Simulation summary

Crystal & Symmetry & Method & Magnetization M [μ_B/atom] \\
\hline
potassium diiodoargentate (KAgI$_{2}$) & Cmc2$_{1}$ & PBEsol & 0.00 \\